{"compound": "NbPtAl2", "space_group": "P4/mmm", "system": "+1.5% uniaxial strain along [001]", "method": "HISS", "lowest ω_opt(Γ) (< 0 if imaginary) [cm-1]": 95.82}